Simulation summary

* rhombohedral CoTe in #160: r²SCAN shear modulus 44 GPa, Young's modulus 105 GPa
* tetragonal BaTiN₂ in #129: GGA-PBEsol shear modulus 48 GPa, Young's modulus 127 GPa
* BaMg5Ge3 in Cmcm: r²SCAN shear modulus 33 GPa, Young's modulus 80 GPa
* 1T-PdSe₂: r²SCAN+rVV10 shear modulus 29 GPa, Young's modulus 75 GPa
* hexagonal ZnSc₄N₃ in #194: r²SCAN shear modulus 75 GPa, Young's modulus 191 GPa
* orthorhombic Na₃VSe₄ in #19: r²SCAN+rVV10 shear modulus 11 GPa, Young's modulus 28 GPa
* Hf2Ta2Cu2Ge2Si4SeS in P4mm: r²SCAN shear modulus 94 GPa, Young's modulus 232 GPa
* tetragonal MgNiGa in #129: r²SCAN shear modulus 21 GPa, Young's modulus 57 GPa